Computed values

| Crystal | Symmetry | Theory | Bulk modulus [GPa] |
|---|---|---|---|
| Ga1 Y1 Zn1 | P6$_3$mc, no. 186 | r2SCAN meta-GGA | 81 |